DFT results

Within r²SCAN+rVV10 with HSE06 band edges, a Hf(10-10)/MgCN<sub>2</sub>(01-12) stack (remark: this method failed a lab check: a barrier's change between two metals on one substrate) is found to have a barrier height Φ<sub>Bn</sub> of 1.70 eV and a barrier height Φ<sub>Bp</sub> of 3.32 eV.
Measurements on Fe on GaAs find a Schottky barrier for electrons of 0.83 eV (film, 1e+16 carriers per cm³, MOCVD-grown GaAs, metal deposited in UHV, I-V) and a Schottky barrier for holes of 0.6 eV (single crystal, (100) face, p-type, I-V). Within r²SCAN+rVV10 with HSE06 band edges, a Fe(111)/GaAs(111)B stack, coincidence cell 3 (remark: this method failed a lab check: a barrier's change between two metals on one substrate) is found to have a barrier height Φ<sub>Bn</sub> of 0.704 eV and a barrier height Φ<sub>Bp</sub> of 0.602 eV.
a LaS(100)/cubic ZnS(110) stack was studied in r²SCAN+rVV10 with HSE06 band edges (remark: this method failed a lab check: a barrier's change between two metals on one substrate), where its barrier height Φ<sub>Bn</sub> equals 0.637 eV and its barrier height Φ<sub>Bp</sub> equals 2.77 eV.
Within r²SCAN+rVV10 with HSE06 band edges, 1L InSe contacted by TiSe<sub>2</sub> (remark: this method failed a lab check: a barrier's change between two contacts, against spectra) is found to have a barrier height Φ<sub>Bn</sub> of 1.32 eV and a barrier height Φ<sub>Bp</sub> of 1.10 eV.
Within r²SCAN+rVV10 with HSE06 band edges, a Ru(10-10)/AlGaN<sub>2</sub>(010) [wurtzite (10-10)] stack, coincidence cell 2 (remark: this method failed a lab check: a barrier's change between two metals on one substrate) is found to have a barrier height Φ<sub>Bn</sub> of 2.28 eV and a barrier height Φ<sub>Bp</sub> of 2.11 eV.
Within r²SCAN+rVV10 with HSE06 band edges, an InTe(100)/SnF<sub>4</sub>(001) stack (remark: this method failed a lab check: a barrier's change between two metals on one substrate) is found to have a barrier height Φ<sub>Bn</sub> of 0.507 eV and a barrier height Φ<sub>Bp</sub> of 5.04 eV.
a Mo<sub>2</sub>N(001)/SrS(100) stack, coincidence cell 2 was studied in r²SCAN+rVV10 with HSE06 band edges (remark: this method failed a lab check: a barrier's change between two metals on one substrate), where its barrier height Φ<sub>Bn</sub> equals 0.472 eV and its barrier height Φ<sub>Bp</sub> equals 2.94 eV.
Within r²SCAN+rVV10 with HSE06 band edges, Mo(110) on Al2O3(01−12) (corundum structure) is found to have a barrier height Φ<sub>Bn</sub> of 3.68 eV.
Pm-3m Ti3AlN(110) on Pm-3m BaSnO3(110), fit 2 was studied in r²SCAN+rVV10 with HSE06 band edges (remark: this method failed a lab check: a barrier's change between two metals on one substrate), where its barrier height Φ<sub>Bn</sub> equals -0.795 eV and its barrier height Φ<sub>Bp</sub> equals 3.38 eV.
P63/mmc Nb4AlC3(0001) on Pmc21 AlGaN2(100) [wurtzite (11-20)] was studied in r²SCAN+rVV10 with HSE06 band edges (remark: this method failed a lab check: a barrier's change between two metals on one substrate), where its barrier height Φ<sub>Bn</sub> equals 1.61 eV and its barrier height Φ<sub>Bp</sub> equals 2.78 eV.
Within r²SCAN+rVV10 with HSE06 band edges, P-6m2 NbN(10-10) on Fm-3m Li2Se(110) (remark: this method failed a lab check: a barrier's change between two metals on one substrate) is found to have a barrier height Φ<sub>Bn</sub> of 2.78 eV and a barrier height Φ<sub>Bp</sub> of 0.894 eV.
Within r²SCAN+rVV10 with HSE06 band edges, a Zr<sub>3</sub>Al<sub>3</sub>C<sub>5</sub>(0001)/LaInO<sub>3</sub>(110) stack (remark: this method failed a lab check: a barrier's change between two metals on one substrate) is found to have a barrier height Φ<sub>Bn</sub> of 1.82 eV and a barrier height Φ<sub>Bp</sub> of 2.52 eV.
Within r²SCAN+rVV10 with HSE06 band edges, 1L MoSe<sub>2</sub> contacted by ZrC(100) (remark: this method failed a lab check: a barrier's change between two contacts, against spectra) is found to have a barrier height Φ<sub>Bn</sub> of 0.337 eV and a barrier height Φ<sub>Bp</sub> of 1.47 eV.
Within r²SCAN+rVV10 with HSE06 band edges, an IrO<sub>2</sub>(100)/t-HfO<sub>2</sub>(100) stack (remark: this method failed a lab check: a barrier's change between two metals on one substrate) is found to have a barrier height Φ<sub>Bn</sub> of 3.38 eV and a barrier height Φ<sub>Bp</sub> of 2.93 eV.
a FeCo(110)/SrTiO<sub>3</sub>(100) stack, coincidence cell 2 was studied in r²SCAN+rVV10 with HSE06 band edges (remark: this method failed a lab check: a barrier's change between two metals on one substrate), where its barrier height Φ<sub>Bn</sub> equals 0.286 eV and its barrier height Φ<sub>Bp</sub> equals 3.05 eV.
a Co<sub>2</sub>FeSi(100)/monoclinic Al<sub>2</sub>O<sub>3</sub>(100) stack was studied in r²SCAN+rVV10 with HSE06 band edges (remark: this method failed a lab check: a barrier's change between two metals on one substrate), where its barrier height Φ<sub>Bn</sub> equals 1.94 eV and its barrier height Φ<sub>Bp</sub> equals 4.70 eV.
the interface between Ru(0001) and ZnF<sub>2</sub>(100) was studied in r²SCAN+rVV10 with HSE06 band edges, where its barrier height Φ<sub>Bn</sub> equals 2.17 eV.
P4/mbm Mo3B2(100) on R-3m Ba3As2O8(01-12) was studied in r²SCAN+rVV10 with HSE06 band edges (remark: this method failed a lab check: a barrier's change between two metals on one substrate), where its barrier height Φ<sub>Bn</sub> equals 1.78 eV and its barrier height Φ<sub>Bp</sub> equals 4.49 eV.
Within r²SCAN+rVV10 with HSE06 band edges, the interface between Ta(110) and polar orthorhombic hafnia-type ZrO<sub>2</sub>(100) is found to have a barrier height Φ<sub>Bn</sub> of 1.28 eV.
Within r²SCAN with HSE06 band edges, HfN on SiGe(110) (remark: this method failed a lab check: a barrier's change between two nitrides or other such compounds on Si or Ge) is found to have a barrier height Φ<sub>Bn</sub> of 0.826 eV and a barrier height Φ<sub>Bp</sub> of 0.208 eV.
Within r²SCAN+rVV10 with HSE06 band edges, a Gd<sub>2</sub>BiO<sub>2</sub>(001)/CaS(100) stack (remark: this method failed a lab check: a barrier's change between two metals on one substrate; 4f levels left out) is found to have a barrier height Φ<sub>Bn</sub> of 0.228 eV and a barrier height Φ<sub>Bp</sub> of 3.17 eV.
Within r²SCAN+rVV10 with HSE06 band edges, Rh(001) on Mg2SiO4(100) (olivine structure) is found to have a barrier height Φ<sub>Bn</sub> of 3.61 eV.
a LaRu<sub>2</sub>(100)/LiBr(100) stack was studied in r²SCAN+rVV10 with HSE06 band edges (remark: this method failed a lab check: a barrier's change between two metals on one substrate), where its barrier height Φ<sub>Bn</sub> equals 2.15 eV and its barrier height Φ<sub>Bp</sub> equals 3.98 eV.
a TbAs(100)/NaCl(100) stack was studied in r²SCAN+rVV10 with HSE06 band edges (remark: this method failed a lab check: a barrier's change between two metals on one substrate; 4f levels left out), where its barrier height Φ<sub>Bn</sub> equals 2.85 eV and its barrier height Φ<sub>Bp</sub> equals 3.83 eV.
Within r²SCAN+rVV10 with HSE06 band edges, a Ta<sub>3</sub>Al<sub>2</sub>C(100)/InNbO<sub>4</sub>(010) stack (remark: this method failed a lab check: a barrier's change between two metals on one substrate) is found to have a barrier height Φ<sub>Bn</sub> of 0.804 eV and a barrier height Φ<sub>Bp</sub> of 4.06 eV.
Within r²SCAN+rVV10 with HSE06 band edges, a monoclinic MoO<sub>2</sub>(010)/monoclinic Ga<sub>2</sub>O<sub>3</sub>(100) stack (remark: this method failed a lab check: a barrier's change between two metals on one substrate) is found to have a barrier height Φ<sub>Bn</sub> of 2.48 eV and a barrier height Φ<sub>Bp</sub> of 1.69 eV.
Rh on ZnSe(001) was studied in r²SCAN with HSE06 band edges (remark: this method failed a lab check: a barrier's change between two contacts on one III–V crystal; this method failed a lab check: a barrier's change between two nitrides or other such compounds on Si or Ge), where its barrier height Φ<sub>Bn</sub> equals 1.70 eV and its barrier height Φ<sub>Bp</sub> equals 0.593 eV.
Within r²SCAN+rVV10 with HSE06 band edges, Fm-3m Al(100) on Fm-3m CaS(100) (remark: this method failed a lab check: a barrier's change between two metals on one substrate) is found to have a barrier height Φ<sub>Bn</sub> of 0.699 eV and a barrier height Φ<sub>Bp</sub> of 2.70 eV.
a V<sub>8</sub>N(100)/GaSb(110) stack was studied in r²SCAN+rVV10 with HSE06 band edges (remark: this method failed a lab check: a barrier's change between two metals on one substrate), where its barrier height Φ<sub>Bn</sub> equals 0.276 eV and its barrier height Φ<sub>Bp</sub> equals 0.338 eV.
Within r²SCAN+rVV10 with HSE06 band edges, a TiN(100)/K<sub>2</sub>O(111) stack (remark: this method failed a lab check: a barrier's change between two metals on one substrate) is found to have a barrier height Φ<sub>Bn</sub> of 2.36 eV and a barrier height Φ<sub>Bp</sub> of 0.850 eV.
Fm-3m TiN(100) on Pm-3m ScF3(100) was studied in r²SCAN+rVV10 with HSE06 band edges (remark: this method failed a lab check: a barrier's change between two metals on one substrate), where its barrier height Φ<sub>Bn</sub> equals 1.05 eV and its barrier height Φ<sub>Bp</sub> equals 7.75 eV.
a Ba<sub>2</sub>Nb<sub>5</sub>O<sub>9</sub>(001)/Cs<sub>2</sub>O(0001) stack was studied in r²SCAN+rVV10 with HSE06 band edges (remark: this method failed a lab check: a barrier's change between two metals on one substrate), where its barrier height Φ<sub>Bn</sub> equals 1.65 eV and its barrier height Φ<sub>Bp</sub> equals 0.613 eV.